First-principles data

r2SCAN+U shifted to the HSE06 gap run on MnUO4 in Imma finished: theoretical energy difference ΔE (absorption onset minus band gap) = 0.19 eV, optical absorption edge at 10 μm⁻¹ (direct transitions only) = 2.34 eV, α_direct at λ = 589 nm = 0.079 per μm, ideal PCE at 0.5 μm absorber thickness (direct transitions only) = 17.7 %